Calculations on the reaction Ru(cymene)(tmm)* → Ru(cyclo[C(C(CH3)2)CHCHC(CH3)CHCH])(tmm)* + H* on Ru(0001) precovered with 5.0 O per nm² (1.59 nm² cell, cymene: p-cymene, tmm: trimethylenemethane) with rev-vdW-DF2 yield a stretched C-H bond length in the TS geometry (bond breaking) of 1.51 Å, a transition-state imaginary-mode wavenumber with immobile slab atoms, sign dropped of 845 1/cm, a q_Bader(ads) at the TS of 0.00 e and a ZPE(TS) − ZPE(reactant state) of -0.20 eV.